DFT results

Within r2SCAN, a substitutional germanium impurity at the manganese site in orthorhombic Al6Mn (1 out of 6) is found to have a substitutional energy of 2.72 eV. Within HSE06, a substitutional lead impurity at the tin site (4-fold site) in orthorhombic Sn3GaRh4La2 (space group C222) (1 out of 9) (remark: doubtful: it includes the strain energy of another functional's geometry) is found to have a substitutional energy of 0.89 eV. La substituting for Sr (4-fold site) in Sr5Ag3 (space group Fmmm) (1 in 20) was studied in r²SCAN+SOC (remark: doubtful: it includes the strain energy of another functional's geometry), where its substitutional energy equals 0.28 eV. Within SCAN, a substitutional phosphorus impurity at the sulfur site (site 1 of 3) in orthorhombic SnHfS3Se (space group Imm2) (1 out of 12) (remark: doubtful: it includes the strain energy of another functional's geometry) is found to have a substitutional energy of 2.66 eV. Within BEEF-vdW, Zn substituting for Ga in Ni2AuGa (space group P4/mmm) (1 in 8) (remark: doubtful: it includes the strain energy of another functional's geometry) is found to have a substitutional energy of 0.39 eV. A substitutional arsenic impurity at the iron site (next to 4 Fe and 4 Si) in D03 Fe3Si (1 out of 24) was studied in PBEsol, where its substitutional energy equals 2.28 eV. A substitutional silicon impurity at the aluminum site (next to 1 Al and 3 Te) in monoclinic Al2GaTe3 (space group C2/m) (1 out of 12) was studied in TM (remark: doubtful: it includes the strain energy of another functional's geometry), where its substitutional energy equals 1.51 eV. Within PBEsol, a substitutional phosphorus impurity at the selenium site (next to 1 Ga and 3 Zn) in monoclinic GaZn2AgSe4 (space group Pm) (1 out of 16) is found to have a substitutional energy of 0.87 eV. Within HSE06, a substitutional manganese impurity at the ruthenium site in tetragonal RhRuCaC2 (space group I-4m2) (1 out of 5) is found to have a substitutional energy of 1.43 eV. A substitutional cadmium impurity at the antimony site in orthorhombic PdHfSb (space group Pnma) (1 out of 8) was studied in LDA (remark: doubtful: it includes the strain energy of another functional's geometry), where its substitutional energy equals 0.82 eV. Al substituting for Ge in CoNiGe4 (space group Fmmm) (1 in 16) was studied in optB88-vdW (remark: doubtful: it includes the strain energy of another functional's geometry), where its substitutional energy equals -0.78 eV. Ag substituting for Ca in RbCaH3 (space group Pm-3m) (1 in 8) was studied in r2SCAN, where its substitutional energy equals 4.16 eV. Within PBEsol, a substitutional boron impurity at the germanium site in stannite CoCu2GeS4 (1 out of 4) (remark: not the ground state) is found to have a substitutional energy of 0.11 eV. A substitutional nickel impurity at the silver site in rhombohedral AgPt2Mg4 (space group R-3m) (1 out of 4) was studied in SevenNet-l3i5 (machine-learned potential), where its substitutional energy equals 0.25 eV. A substitutional lead impurity at the tantalum site in L12 Co3Ta (1 out of 8) was studied in SCAN+rVV10 (remark: doubtful: it includes the strain energy of another functional's geometry), where its substitutional energy equals 3.44 eV. Within MACE-MPA-0 (machine-learned potential), a substitutional manganese impurity at the silicon site in orthorhombic PtHfSi (space group Pnma) (1 out of 8) is found to have a substitutional energy of 1.95 eV. Within r²SCAN+rVV10, a substitutional chromium impurity at the cobalt site in rhombohedral NiCo3As3S5 (space group R3) (1 out of 6) is found to have a substitutional energy of 0.05 eV. Within PBEsol, B substituting for Ge in Sr3GeO5 (space group I4/mcm) (1 in 4) is found to have a substitutional energy of -0.22 eV. Within SevenNet-0+D3(BJ) (machine-learned potential), a substitutional selenium impurity at the oxygen site (5-fold site) in orthorhombic SnCd2O4 (space group Pbam) (1 out of 16) is found to have a substitutional energy of 2.82 eV. Bi substituting for Si (site 1 of 2) in Ge3Si2 (space group I-4m2) (1 in 20) was studied in r2SCAN, where its substitutional energy equals 1.60 eV. Within SevenNet-l3i5 (machine-learned potential), a substitutional zirconium impurity at the bismuth site in trirutile Bi2MgO6 (1 out of 8) is found to have a substitutional energy of -6.13 eV. A substitutional tin impurity at the titanium site (site 4 of 4) in monoclinic NbTi4HfN6 (space group Pm) (1 out of 8) was studied in PBEsol, where its substitutional energy equals 6.62 eV. Within vdW-DF2, a substitutional zinc impurity at the platinum site in tetragonal Al3NiPtRu (space group P4mm) (1 out of 4) (remark: doubtful: it includes the strain energy of another functional's geometry) is found to have a substitutional energy of 1.93 eV. Within SevenNet-l3i5 (machine-learned potential), Si substituting for Al in TaRuCoAl (space group F-43m) (1 in 8) is found to have a substitutional energy of 0.76 eV. Ga substituting for Sn in SrMg2SnSi (space group I4mm) (1 in 5) was studied in r2SCAN, where its substitutional energy equals 0.11 eV. A substitutional copper impurity at the magnesium site in cubic Hg3MgS4 (space group P-43m) (1 out of 4) was studied in r²SCAN+SOC, where its substitutional energy equals 3.09 eV. A substitutional oxygen impurity at the nitrogen site (next to 1 Ge and 3 Si) in rhombohedral SnGe2Si3N8 (space group R-3m) (1 out of 16) was studied in PBEsol, where its substitutional energy equals -1.49 eV. A substitutional arsenic impurity at the tellurium site (site 1 of 2) in triclinic Pt4S3Se3Te2 (space group P1) (1 out of 4) was studied in r²SCAN+D3(BJ)+SOC (remark: doubtful: it includes the strain energy of another functional's geometry), where its substitutional energy equals 0.19 eV. Within r2SCAN, a substitutional silver impurity at the palladium site in hexagonal PdZrAs (space group P6_3/mmc) (1 out of 12) is found to have a substitutional energy of 1.78 eV. Within PBEsol, Bi substituting for As in CuGa3As2Se2 (space group P-4m2) (1 in 8) is found to have a substitutional energy of 1.25 eV. A substitutional zinc impurity at the silver site in tetragonal AgPd3Ti2 (space group P4mm) (1 out of 4) was studied in r2SCAN, where its substitutional energy equals -0.67 eV. Sb substituting for Sn (7-fold site) in Pd2NiSn4 (space group R-3m) (1 in 16) was studied in rev-vdW-DF2 (remark: doubtful: it includes the strain energy of another functional's geometry), where its substitutional energy equals 0.18 eV.